Calculated properties

PBE predicts that zincblende Si0.5Ge0.5 has an energy relative to the I-4m2 phase of 4.57 meV per atom.